Calculated properties

gallium(III) arsenide (space group F-43m, no. 216), Ga_As at the As core of the 90° Shockley partial dislocation, Burgers vector 1/6⟨112⟩, line along ⟨110⟩, glide plane (111), core structure: glide set, with the double-period reconstruction, one defect per 16.0 Å of line; r2SCAN meta-GGA; d_min(Ga–X) in bulk, X = any neighboring atom, charge state -1 2.38 Å; Lowdin charge of Ga, bulk defect in charge state -1 -0.25 e; local magnetic moment of Ga in the bulk host, charge state -1 (Hirshfeld partitioning) 0.20 μB
an extra Ga atom in organosilicate glass (SiCOH) with CH2 as a quarter of its bridges, charge +1, mean over cells' lowest sites; r2SCAN meta-GGA (remark: this method missed its lab check; the glass is a bond-switching model); nearest-neighbor distance of Ga 2.27 Å